DFT results

formula	space group	system	functional	remark	result
Si	-	In-Si pair (In$_{\mathrm{Si}}$–Si$_{\mathrm{i}}$), charge 0, spin 1/2, about Cs symmetry, nucleus: Si with 4 Si at 2.36 to 2.37 Å, 4.72 Å from the atom with the most spin	PBEsol on HSE06 geometries	probably depends on the cell's size	spin density integrated over the atom's Voronoi cell 0.019 electrons
tetragonal GeO$_2$	-	N-vacancy pair (N$_{\mathrm{O}}$–V$_{\mathrm{O}}$), in the lowest form on its migration path	DFT (PBEsol)	a rival form or path lies close; not checked against measurements	relaxation volume at charge +1, Fermi level at the top of the valence band 3.7 Å^3; charge-state +1 relaxation volume, Fermi level pinned to the conduction band edge 11.9 Å^3
gaseous InMe(OH)	-	name: hydroxo(methyl)indium	ωB97X-D3(BJ)	-	indium–carbon distance 2.185 Å; indium–oxygen distance 2.010 Å; C–In–O valence angle 111 deg
Rh	Fm-3m	free-standing 0.83 nm diameter [100] nanowire, 15 atoms per repeat, 300 K, current along the wire, by projection on atomic spheres	r2SCAN meta-GGA	magnetic here, unlike the bulk, perhaps spuriously; functionals differ widely on its moments; a lower magnetic state may have been missed	ballistic conductance projected onto the under-coordinated atoms, normalised to the total 81.0 %
Si-doped tetragonal ZrO$_2$ (P42/nmc) with 6.25% of the cation sites substituted	-	clamped to the polar phase's (001) plane at -3% biaxial strain, in its own lowest orientation, one quasi-random Zr30Si2O64 cell	r2SCAN meta-GGA	the same calculation in r2SCAN+rVV10 missed its lab check; the tetragonal cell is distorted, and is tetragonal only on average	tr(ε^S)/3 (static, relative) 28.2; out-of-plane static dielectric constant at fixed strain, with the fourfold axis along the film normal 20.4; lowest principal static κ at fixed strain 19.9; second-largest principal static permittivity at constant strain 30.0; largest principal static dielectric constant at fixed strain 34.8
clean (0001) surface of cobalt	-	Cl atom (in Cl2Si; bonded to Si) of reacted SiHCl3 (split into Cl2Si (on Co), H (on Co) and Cl (on Co)), coverage 1.19 per nm²	r²SCAN ΔSCF on r²SCAN+rVV10 geometries	its lab check passed, but had no case like this; other products may be lower	Cl 2p3/2 core-level binding energy relative to E$_F$ (calibrated against one experimental peak) 198.93 eV
α-cristobalite SiO$_2$(101) with 4.9 × 10¹⁴ F atoms per cm²	-	ligand transfer F* + AlCl3 → Cl* + AlFCl2, which hands Cl to a top Si atom (originally bonded to 3 O and 1 F), 1.63 nm² cell	RPBE//r²SCAN+rVV10	not checked against measurements	E$_{ads}$ before reaction (negative = bound) 0.01 eV; ΔE (separated reactants → separated products) 0.31 eV; ΔE$_{rxn}$ (separated reactants → adsorbed products, before desorption) 0.29 eV; desorption energy of the volatile product 0.01 eV
rhombohedral BaTiO$_3$	-	La-for-Ti substitution	DD-RSH-CAM	less sure for a partly filled d or f shell; a lower state may be missing; this method missed its lab check	trap level E$_t$ − E$_v$ (0/-) 1.30 eV; trap depth E$_c$ − E$_t$ (0/-) 4.00 eV
reaction CuI* + Al* → AlI* + Cu* on Cu(111)	-	-	optB88-vdW//rev-vdW-DF2	this method puts whole depositions too far uphill	reaction energy E$_{rxn}$, non-interacting separate adsorbates -0.22 eV
gas-phase reaction MoO2H2 → MoO2H + H	-	-	ωB97M(2)//PBE0-D3(BJ)	not checked against measurements	bond-breaking enthalpy at 298 K 299.0 kJ/mol
the reaction CH3N(CH3)CH2CHN(CH2)CH3* → CH3N(CH3)CH2CHN(CH)CH3* + H* on Al/Co-terminated CoAl(110)	-	-	optB88-vdW//rev-vdW-DF2	not checked against measurements	reaction energy E$_{rxn}$, non-interacting separate adsorbates -0.35 eV
polar orthorhombic (Pca21) Hf$_{0.5}$Zr$_{0.5}$O$_2$ with Ga on 6.25% of the cation sites and compensating vacancies on 1.56% of the O sites	-	(111) film at 0% biaxial strain, one quasi-random Hf15Zr15Ga2O63 cell, uniform polarization reversal with oxygen crossing the cation planes, through Pbcm	DFT-LDA	the same calculation in r2SCAN+rVV10 missed its lab check; real films switch at far lower fields	forward intrinsic coercive field (maximum-slope estimate from the switching path) 16.9 MV/cm; intrinsic coercive field from max. dE/dP along the path, backward switching 16.7 MV/cm
gas-phase dissociation ZrEtCl2 → ZrEtCl + Cl	-	-	CCSD(T)//ωB97X-D3(BJ)	not checked against measurements; a ground state's spin is unsure	BDE(0 K) 5.40 eV
the reaction Hf(N(CH3)2)(NH2)* → Hf(N(CH3)2)(NH)* + H* on Hf/N-terminated HfN(100)	-	-	harmonic transition-state theory on r²SCAN+rVV10//rev-vdW-DF2	the same calculation in rev-vdW-DF2 missed its lab check on barriers; the program warned about an electronic state; the barrier may be too low, as DFT didn't follow the whole path	log10 k$_{fwd}$ (s⁻¹) at 200 °C 5.4; log10 k$_{fwd}$ (s⁻¹) at 300 °C 6.7; log10 k$_{fwd}$ (s⁻¹) at 400 °C 7.6; log10 of the site-normalized backward rate constant in s⁻¹ at unit coverages, 300 °C 0.8
amorphous TiO$_2$ with 4.1 OH/nm²	-	tricarbonyl(trimethylenemethane)ruthenium adsorbed on a full inhibitor layer of trimethoxy(propyl)silane (bound by Si(nPr)(OMe)3 + H* → SiC5H13O2* + CH4O; 2.0 per nm²), less one molecule per cell,, 1.46 nm² cell	transition-state theory on optB88-vdW//r²SCAN+rVV10	not checked against measurements; one patch of a glass that a learned potential made; with estimated vibrations	activation energy of non-dissociative desorption at 250 °C (Arrhenius) 0.92 eV; log10 of the rate coefficient for molecular desorption in s⁻¹ at 150 °C 6.6; log10 of the rate coefficient for molecular desorption in s⁻¹ at 250 °C 8.7; log10 of the rate coefficient for molecular desorption in s⁻¹ at 350 °C 10.1
graphite(0001) surface	-	one impact of a neutral 5 eV Ar atom, incident at 45° from the normal, on a line that passes 1.42 Å from C at the top and 0.43 Å from C at the top, slab at 0 K, depths below the host's highest atom, negative above it	r²SCAN molecular dynamics	one trajectory, not a mean	projectile depth position (t = 1.3 fs) -3.30 Å; projectile depth position (t = 15.6 fs) -2.81 Å; projectile depth position (t = 28.6 fs) -2.40 Å; projectile depth position (t = 44.2 fs) -2.07 Å; projectile depth position (t = 62.4 fs) -2.04 Å; projectile depth position (t = 80.6 fs) -2.24 Å
W(110) with 0.9 Br/nm² on the terrace	-	etch step *W + *Br → WBr(g) (the W is an adatom, and takes Br from the terrace), 1.13 nm² cell	r²SCAN+rVV10	-	W-Br separation at the saddle point (bond formed in the reaction) 2.90 Å; length of the shortest of 3 scissile W-Br bonds in the transition-state geometry 3.69 Å; W–Br separation at the saddle point (longest of 3 bonds broken in the reaction) 6.26 Å; lower-bound estimate of the imaginary harmonic frequency at the transition state 60 cm⁻¹
monoclinic HfO$_2$	P2$_1$/c, no. 14	Ir-for-Hf substitution, net spin 1 μB at charge 0 and 0 μB at charge -1	r2SCAN meta-GGA	such values missed their lab check	emission linewidth at 0 K for electron capture by the 0 charge state 0.49 eV
the gas-phase ion-pair formation e⁻ + P(OEt) → P⁻ + OEt⁺ (rearranged) + e⁻	-	-	CCSD(T)//ωB97X-D3(BJ)	not checked against measurements	0 K thermochemical limit for the reaction 8.84 eV
clean RuAl(110)	-	surface Ru atom (bonded to H, 6 Al and 4 Ru; level with the adsorbate-free surface's top heavy atom) beside intact adsorbed SiMe3(NMe2), coverage 1.00 per nm²	RPBE ΔSCF on r²SCAN+rVV10 geometries	its lab check passed, but had no case like this; its calibration, in a metal, may not carry over	Ru 3d5/2 core-level binding energy relative to E$_F$ (calibrated against one experimental peak) 278.63 eV
atomic nitrogen adsorbed as a layer on Pt(111)	-	1.29 nm² cell	harmonic free energies on rev-vdW-DF2	rough, and ignores reactions	equilibrium surface density of the adlayer, 200 °C, 10 Pa N$_2$ 0.0 per nm²; equilibrium surface density of the adlayer, 300 °C, 10 Pa N$_2$ 0.0 per nm²; equilibrium surface density of the adlayer, 400 °C, 10 Pa N$_2$ 0.0 per nm²
intermediate in the gas-phase ligand-exchange reaction TiCl$_4$ + AlH(CH$_3$)$_2$ → TiHCl$_3$ + Al(CH$_3$)$_2$Cl	-	singlet, with both the old and the new bonds	PBE0-D3(BJ)//ωB97X-D3(BJ)	not checked against measurements	relative enthalpy ΔH at 298 K (isolated reactants taken as zero) -88.5 kJ/mol
GeSi$_3$	P$\bar{4}$m2, no. 115	Ti-for-Ge substitution, an ordered alloy	r²SCAN with HSE06 band edges	this method missed its lab check	only thermodynamically stable charge state 0.00 e
amorphous Ga2O3	-	Ga atom (neighbours O at 1.83, 1.86, 1.88 and 1.95 Å; nearest metal Ga at 3.00 Å; 1.92 Å from the defect) at an O vacancy (charge +2; the missing O was bonded to 4 Ga; nearest metals Ga at 1.9 Å, Ga at 2.1 Å, Ga at 2.4 Å, Ga at 2.6 Å and Ga at 3.1 Å)	LAK on r²SCAN geometries	such values missed their lab check; a learned potential made the glass	C_Q(⁷¹Ga) -25.3 MHz; EFG asymmetry parameter η 0.68
polar orthorhombic (Pca21) HfO$_2$ with Mg on 3.12% of the cation sites and compensating vacancies on 1.56% of the O sites	-	(001) film at -1% biaxial strain, one quasi-random Hf31MgO63 cell, uniform polarization reversal with oxygen crossing the cation planes, through Pbcm	r²SCAN+rVV10	not checked against measurements	energy barrier to polarisation reversal, ΔE$_b$ 160.1 meV per formula unit; energy difference between the reversed and initial states at fixed dopant positions -0.1 meV per formula unit; P$_{sp}$ (half the switching charge along c) 66.2 μC cm⁻²
cubic Y$_2$O$_3$	Ia$\bar{3}$, no. 206	F-for-O substitution, charge 0, spin 1/2, about C1 symmetry, nucleus: Y with 6 O at 2.24 to 2.37 Å, 3.72 Å from the atom with the most spin	DD-PBE0 on HSE06 geometries	this charge is never the stable one	spin density integrated over the atom's Voronoi cell 0.124 electrons
Ti at the coincidence interface of Ru(0001) with N-terminated TiN(111)	-	substituting on the most open Ru site, one solute atom per 1.01 nm², matched at 16:13 surface cells, rotated by 13.9°, TiN strained by 0.3% and 0.3%	r2SCAN meta-GGA	not checked against measurements; an idealized interface, with no sites tried inside the TiN	E$_{seg}$ vs. substitutional solute in bulk Ru (E$_{seg}$ < 0: segregation favored) -0.16 eV
the gas-phase dissociative electron attachment e⁻ + PH → P + H⁻	-	-	B2GP-PLYP-D3(BJ)//ωB97X-D3(BJ)	not checked against measurements	0 K thermochemical limit for the reaction 2.48 eV
antipolar orthorhombic (Pbca) HfO2 with Se on 6.25% of the anion sites	-	stress-free, Hf32O60Se4 cell	DFT (PBEsol)	not checked against measurements	calculated energy gap (counting any defect levels) 2.24 eV
gas-phase ion-pair formation e⁻ + Hf(NMe2)2(NEtMe) → Hf(NMe2)(NEtMe)⁺ (rearranged) + NMe2⁻ + e⁻	-	-	B2GP-PLYP-D3(BJ)//ωB97X-D3(BJ)	not checked against measurements	0 K thermochemical limit for the reaction 8.85 eV
gas-phase electron-impact dissociative ionization PH$_2$(SH) + e⁻ → SH⁺ + PH$_2$ + 2e⁻	-	-	ωB97M-V//ωB97X-D3(BJ)	not checked against measurements	0 K thermochemical limit for the reaction 13.23 eV
a-In-Ga-Zn-O (In:Ga:Zn = 4:2:3) containing an O_i defect	-	at a site where it rests at charge 0 as a peroxide ion, with O bonded to In at 2.12 Å, In at 2.20 Å, In at 2.55 Å, and O bonded to Zn at 1.94 Å, In at 2.18 Å, Ga at 2.23 Å, Fermi level at the conduction band minimum, against ½O2	HSE06 (relaxed in HSE06)	a learned potential made the glass; not checked against measurements, and a related check on crystals missed; one site in one model	formation energy in charge state 0 0.85 eV